First-principles data

CdS$_{2}$Sn (P$\bar{4}$m2, No. 115), at the lattice parameters of CdZnS$_{2}$
functional: PBEsol
mean Fermi velocity: 3.378 10⁵ m/s

γ-CuTi-type AgTi, +3% (001) biaxial strain
functional: PBEsol
remark: doubtful
mean Fermi velocity: 3.055 10⁵ m/s
energy relative to the unstrained cell: 12.72 meV/atom

L12 GeNi$_{3}$ (Pm$\bar{3}$m, No. 221)
functional: PBE
mean Fermi velocity: 1.580 10⁵ m/s

hexagonal close-packed La, -1.5% (10$\bar{1}$0) biaxial strain
functional: PBE
remark: doubtful
mean Fermi velocity: 2.914 10⁵ m/s